formula, symmetry, case, theory, result, measured
LiZnN, "F-43m, no. 216", start: r²SCAN, derived from G0W0@r²SCAN, calculated abs(Eg(G0W0) − 1.7 eV) 0.22 eV, -
double perovskite Ba₂ScTaO₆, "Fm-3m, no. 225", -, DFT-r2SCAN, average electron effective mass 0.66 m0, -
RbMnTe₂, "I-4m2, no. 119", -, "r²SCAN, from the Fermi surface", mean intraband plasma frequency 2.18 eV, -
TmAgSn, P-62m, -, "PBEsol, harmonic", PBEsol ⟨F⟩ of Sn 135 N/m, -
tetragonal SrTiO3, I4/mcm, -, DFT-r2SCAN, theoretical density 5.11 g/cm³; energy relative to competing phases -47 meV atom⁻¹; E_coh per atom 6.45 eV/atom, "SrTiO3 (perovskite, Pm-3m): density 5.12 g/cm³ (from unit-cell volume)"
ThCo₂Si₂, "I4/mmm, no. 139", -, r²SCAN+rVV10, solar absorptivity of a planar surface 51 %; −Re(ε)/Im(ε) at a wavelength of 633 nm 0.00; reflectance (633 nm) 41 %, -
LiSbP₂Se₆, "P-31c, no. 163", -, DFT-r2SCAN, ε∞ 7.76; lowest zone-center optical phonon frequency 15 cm⁻¹; ω_max(Γ) with LO–TO splitting 480 cm⁻¹, -
YAlGeO5, Pbam, -, an optimally tuned hybrid with spin-orbit coupling, calculated VBM–CBM gap 7.15 eV, -
Li₂LaIn, "Fm-3m, no. 225", -, "r²SCAN, at 300 K with vibrations", "mean atomic volume at T = 300 K (r²SCAN, lattice vibrations included) 23.08 Å³/atom", -
SrS₂, "I4/mcm, no. 140", -, DFT-HSE06, magnetic moment per atom 0.00 μB per atom, -
Rb₂Cu₂TiS₄, "P4₂/mcm, no. 132", -, Boltzmann equation in r²SCAN, "lattice thermal conductivity (κxx + κyy + κzz)/3 at 300 K (r2SCAN, BTE) 1.94 W/mK", -
K₄ZnO₂S, "Cmmm, no. 65", -, DFT-r2SCAN, calculated VBM–CBM gap 2.44 eV, -
YCCl, "C2/m, no. 12", "wavelength: 633, thickness: 10", "r²SCAN+rVV10, for the best-conducting or the mean polarisation", lowest plasmon energy (best-conducting or mean polarization) 2.55 eV, -
TlPN₂, "I-42d, no. 122", -, DFT-HSE06, calculated VBM–CBM gap 2.19 eV, -
BaZnSn, "P6₃/mmc, no. 194", -, DFT-r2SCAN, E_form -0.64 eV/atom, -
Cu₂ZnTiTe₄, "Pmn2₁, no. 31", -, DFT-r2SCAN, theoretical density 5.65 g/cm³; energy relative to competing phases 123 meV atom⁻¹; E_coh per atom 3.27 eV/atom, -